## subsurface interstitial S under the Ni-terminated δ-Ni2Si(100) surface, axes b < a < c, 1.9 S atoms/nm², most stable site up to 2.15 Å deep
rev-vdW-DF2 results
remark: this method missed its lab check on pure metals; the clean slab may be magnetic; a host atom moved far off its site
ΔE_abs of S vs. gas-phase H2S − H2 (negative = exothermic): 0.89 eV

## subsurface interstitial H under the Si/Ti-terminated Ti5Si3(0001) surface, 2.1 H atoms/nm², most stable site 2.15 to 4.3 Å deep
RPBE on rescaled rev-vdW-DF2 geometries results
remark: the same calculation in rev-vdW-DF2 missed its lab check on pure metals
hydrogen absorption energy E_abs referenced to gas-phase 1/2 H2 (negative values are exothermic): -0.36 eV
energy relative to adsorbed H: 0.82 eV

## N absorbed interstitially just under the (10-11) surface of Ru, 1.5 N atoms/nm², most stable site 2.15 to 4.3 Å deep
BEEF-vdW on rescaled rev-vdW-DF2 geometries results
remark: the same calculation in rev-vdW-DF2 missed its lab check on pure metals
reaction energy ΔE for NH3(g) → absorbed N + 3/2 H2(g) (ΔE < 0 exothermic): 2.62 eV
energy relative to adsorbed N: 2.68 eV